Calculated properties

Q: What does PBE0-D3(BJ) give for the gas-phase reaction PH2(iBu) → PH2 + iBu?
A: The bond dissociation enthalpy (BDE) at 298 K is 285.3 kJ mol⁻¹ and the reaction entropy ΔSr (298 K, 1 bar) is 174 J/(mol K).